{"compound": "isolated neutral Be–Ir atom pair", "system": "most stable electronic state found, E = 0 for the dissociated atoms", "method": "scalar-relativistic PBE0", "remark": "not checked against measurements; lacks spin-orbit coupling, which matters here", "two-body interaction energy at 0.7 Å separation [eV]": 159.5, "two-body interaction energy at 0.8 Å separation [eV]": 94.43, "two-body interaction energy at 0.9 Å separation [eV]": 56.41, "two-body interaction energy at 1 Å separation [eV]": 33.89, "two-body interaction energy at 1.1 Å separation [eV]": 20.39, "two-body interaction energy at 1.2 Å separation [eV]": 12.14}
{"compound": "the aqueous oxidation of the Ge-Ge bond of Ge(GeH3)(SiH3)(OH)-GeH3 (a cluster model of SiGe) by peracetic acid", "system": "3 further explicit waters, etchant at 1 mol/L, one-step oxidation", "method": "ωB97M-V/SMD//B3LYP-D4", "remark": "this method missed its lab check", "reactant complex (RC) electronic energy relative to infinitely separated reactants [kJ/mol]": -44.8, "product complex (PC) electronic energy relative to infinitely separated reactants [kJ/mol]": -420.4}
{"compound": "amorphous In-Ga-Zn oxide (In:Ga:Zn = 1:2:1)", "system": "O atom (bonded to 3 Ga at 1.84 to 2.02 Å), defect-free, quenched sample 1", "method": "DFT-r2SCAN", "remark": "such values missed their lab check; a learned potential made the glass; the sign means little, as η is near 1", "¹⁷O quadrupolar coupling constant C_Q [MHz]": 3.39, "EFG asymmetry parameter η": 0.94}
{"compound": "CH2C(O)CHC(O)O(ads) → CH2C(CH)O(ads) + CO2(ads) on Cu(111)", "method": "rev-vdW-DF2", "remark": "this method missed its lab check", "activation energy from the adsorbed reactant [eV]": 1.07}
{"compound": "isolated slab of 6 cation layers cut parallel to the (001) plane of β-Ga2O3 (space group C2/m)", "system": "indices based on a 12.2 × 3.0 × 5.8 Å unit cell, -2% in-plane biaxial strain, no adsorbates", "method": "r2SCAN+rVV10", "remark": "not checked against measurements; the k-mesh can miss a band edge", "mean electron affinity χ of the two faces, referenced to the bulk conduction band minimum [eV]": 5.24}
{"compound": "low-density non-crystalline InGaZnO4 (mass density 5.24 g/cm³)", "system": "O atom (neighbours Ga at 1.83 Å (which has 4 O), In at 2.09 Å (5 O), In at 2.19 Å (5 O)), undefected host, quenched structure no. 4, broadening width 1 eV, energies corrected to reproduce the experimental peak in ZnO", "method": "r2SCAN with half a core hole", "remark": "not checked against measurements; a learned potential made the glass", "σ_peak (O K-edge absorption, 1st of 5 peaks) [Mb]": 1.06, "peak absorption cross section at the oxygen K edge (2nd peak out of 5) [Mb]": 0.94, "peak absorption cross section σ_peak at the oxygen K edge (3rd peak out of 5) [Mb]": 0.66, "σ_peak (O K-edge, peak 4 of 5) [Mb]": 0.62, "σ_peak (O K-edge, peak 5 of 5) [Mb]": 0.49}
{"compound": "ordered Hf0.5Zr0.5O2", "space_group": "No. 7", "system": "carbon-for-oxygen substitution next to a missing oxygen atom, polar orthorhombic phase, Hf and Zr in alternate (001) planes, charge -1, spin 1/2, on the O site with 1 Hf and 2 Zr at a mean 2.11 Å and the O site with 2 Hf and 2 Zr at a mean 2.19 Å, about C1 symmetry, nucleus: O with 2 Hf at 2.03 to 2.12 Å and 1 Zr at 2.17 Å, 3.19 Å from the atom with the most spin", "method": "DD-PBE0 on HSE06 geometries", "remark": "this charge is never the stable one", "¹⁷O hyperfine coupling (Axx + Ayy + Azz)/3 [MHz]": -13.9, "¹⁷O dipolar hyperfine coupling T (A∥ = a_iso + 2T) [MHz]": -3.49, "nuclear quadrupole coupling constant of ¹⁷O [MHz]": 1.42, "site spin magnetisation (Voronoi-cell integration) [electrons]": 0.045}
{"compound": "Mo in place of one Rh atom 2.3 Å below the Al/Rh-terminated RhAl(110) surface", "method": "r2SCAN+rVV10 on rescaled rev-vdW-DF2 geometries", "remark": "the same calculation in rev-vdW-DF2 missed its lab check on pure metals", "substitution energy E_sub (Mo on the Rh site, elemental solid reference states) [eV]": 3.15, "solute segregation energy (zero at the corresponding site 4.3 Å deep, negative where this site is more stable) [eV]": 0.28}
{"compound": "CH3I* dissociation to CH3* + I* over the hexagonal MoSi2(10-11) surface with Si termination", "method": "rev-vdW-DF2", "remark": "this method missed its lab check", "activation energy from the adsorbed reactant [eV]": 0.61, "Ea,app (from the gas-phase reactant) [eV]": 0.10}
{"compound": "the reaction CCCCC* → CCC* + C2* on Al-terminated θ-CuAl2(001)", "method": "r2SCAN+rVV10//rev-vdW-DF2", "remark": "the same calculation in rev-vdW-DF2 missed its lab check; the surface itself rearranges", "activation energy from the adsorbed reactant [eV]": 1.59}
{"compound": "bare Pt(111)", "system": "one impact of a neutral 14.3 eV Xe atom, incident at 45° from the normal, on a line that passes 1.17 Å from Pt at the top and 1.94 Å from Pt at the top, slab at 0 K, depths below the host's highest atom, negative above it", "method": "r2SCAN molecular dynamics", "remark": "one trajectory, not a mean", "projectile KE after 84.3 fs [eV]": 7.05, "projectile KE after 92.6 fs [eV]": 5.87, "projectile KE after 134.2 fs [eV]": 7.28, "projectile KE after 173.5 fs [eV]": 7.55, "projectile KE after 232 fs [eV]": 7.54, "projectile KE after 271.1 fs [eV]": 7.49}
{"compound": "As-substituted 4H-SiC (P63mc, 6.25% of C atoms replaced, dopant density 3.0×10²¹ cm⁻³)", "system": "dopants: neutral and periodic, site: hexagonal, neighbors: 4 Si, lattice: undoped r2SCAN, site symmetry: 3m, SOC: off", "method": "LAK on r2SCAN geometries", "remark": "not checked against measurements; another form is close in energy, and other methods may prefer it; its carriers are neither clearly free nor bound; the valence band edge is ill-defined", "doping-induced shift of the lowest sublevel of the split valence band edge [eV]": -0.383, "VBM spectral weight (lowest split component) [%]": 50, "doping shift ΔEv of the second-lowest-energy component of the split VB edge [eV]": 0.757, "spectral weight in the next-to-lowest level arising from valence band edge splitting [%]": 44}
{"compound": "bare (110) face of tungsten", "system": "reaction Hf(MeCp)2Me(OMe) → Hf(MeCp)2(OMe)* + Me* (Hf(MeCp)2Me(OMe) = methoxo(methyl)bis(methylcyclopentadienyl)hafnium) at a full inhibitor layer of bis(dimethylamino)dimethylsilane (bound by SiMe2(NMe2)2 → SiC4H12N* + C2H6N*; 1.3 per nm²), A = 1.48 nm² per cell", "method": "rev-vdW-DF2//r2SCAN+rVV10", "remark": "not checked against measurements; a product has no bond to the surface, and might desorb; the inhibitors move aside, over an unknown barrier", "reaction energy to the adsorbed products, relative to the separated reactants [eV]": 0.77}
{"compound": "wurtzite AlN", "system": "carbon interstitial, net magnetization 2 μB (q = 0), 1 μB (q = -1), metastable geometry for q = 0", "method": "DFT-r2SCAN", "remark": "the spin is unsure; such values missed their lab check", "emission FWHM at 0 K for hole capture in charge state -1 [eV]": 0.56}
{"compound": "Mo", "space_group": "No. 229", "system": "substitutional Ru on the Mo site at the maximum of the generalized stacking fault energy (GSFE) curve for 1/2[11-1] slip on the (112) plane", "method": "PBEsol on r2SCAN geometries", "remark": "not checked against measurements", "E_seg at the site nearest the fault plane, negative for binding [eV]": -0.673}
{"compound": "reaction of the silicon oxynitride model cluster Si(OSiH3)2(NH2)-OSiH3 with aqueous F⁻ to break the Si–O bond", "system": "plus 3 explicit H2O, etchant conc. 1 M, proceeding associatively", "method": "r2SCAN-D4/SMD//B3LYP-D4", "remark": "this method missed its lab check", "complexation free energy at 25 °C (reactant complex minus separated reactants) [kJ/mol]": 36.5, "G_rel of the intermediate (adduct, 25 °C, separated reactants as reference) [kJ/mol]": 20.3, "free energy of the second transition state (Si–O bond breaking) relative to the isolated reactants at 25 °C [kJ/mol]": 64.3, "relative Gibbs energy of the post-reaction complex (25 °C, separated reactants as zero) [kJ/mol]": -5.2}
{"compound": "wurtzite Al0.67Sc0.33N with Zn on 12.5% of the cation sites and compensating vacancies on 4.17% of the N sites", "system": "zero pressure, one Al26Sc16Zn6N46 SQS, single-domain state", "method": "r2SCAN+rVV10", "remark": "not checked against measurements", "second-order elastic constant C11 [GPa]": 264, "second-order elastic constant C12 [GPa]": 138, "second-order elastic constant C13 [GPa]": 119, "second-order elastic constant C33 [GPa]": 181, "second-order elastic constant C44 [GPa]": 91}
{"compound": "Cl_Se defect in a free-standing 1T-PtSe2 monolayer", "method": "DFT-HSE06", "remark": "the spin is unsure; may be a broken-symmetry spin state; such sites, shapes and spins missed their lab check", "total magnetic moment (spin only) in charge state -1 [μB]": 0.0}
{"compound": "methyl-terminated amorphous SiO2 with residual OH (2.8 Si-CH3 and 1.4 OH per nm²), a model of SiOCH", "system": "inhibitor layer of butyl(dimethylamino)dimethylsilane (bound by SiMe2(nBu)(NMe2) + H* → SiC6H15* + C2H7N), A = 1.45 nm² per cell", "method": "r2SCAN+rVV10", "remark": "this method missed its lab check on layers' densities and losses; another form might fill its gaps; one patch of a glass that a learned potential made; the slab may have a lower form", "areal density at saturation (limit: no sites left, or further molecules bound more than 0.5 eV less strongly than the first) [molecules per nm²]": 0.7}
{"compound": "bixbyite In2O3", "system": "carbon-for-oxygen substitution next to a missing oxygen atom, C1 geometry, q = 0", "method": "PBEsol at r2SCAN's lattice", "remark": "the defect has a further local mode, which wasn't calculated", "interatomic distance d_C–In from the defect C, averaged over 3 adjacent In atoms [Å]": 2.127}
{"compound": "initially bare wurtzite ZnO(10-10), after adsorbing 1.5 H per nm²", "system": "removal of one surface atom as H2O(g), 1.34 nm² cell", "method": "RPBE//r2SCAN+rVV10", "remark": "not checked against measurements; an upper bound", "E_removal (easiest site found, any ligands from the surface) [eV]": 0.37}
{"compound": "borophosphosilicate glass with three B and two P to 14 Si (modelled as Si28B6P4O75)", "system": "reaction P=O + HF → P(F)-OH of one molecule with one P=O bond, at one 1.45 Å bond picked as typical, with the attacked P bonded to O at 1.45, O at 1.54, O at 1.57 and O at 1.60 Å, and the double bond's O to 1 P", "method": "rev-vdW-DF2 on r2SCAN+rVV10 geometries", "remark": "not checked against measurements; the glass is a bond-switching model", "initial-state energy (molecule next to the bond) referenced to the free gas and the bare glass [eV]": -0.10}
{"compound": "Al3Sc", "space_group": "No. 221", "system": "phosphorus interstitial", "method": "DFT-r2SCAN", "remark": "a host atom left its site as it relaxed", "relaxation volume in a 216-site supercell [Å^3]": 21.2, "minimum interatomic distance between the defect atom and Al [Å]": 2.25}
{"compound": "bulk MgO", "space_group": "Fm-3m", "system": "etch reaction MgO(s) + 2 HCl(g) + CO(g) → MgCl2(CO)(g) + H2O(g)", "method": "HSE06-D3(BJ)//r2SCAN+rVV10", "remark": "only r2SCAN+rVV10 has a lab check's verdict", "overall reaction energy, normalized per atom removed [eV]": 1.19}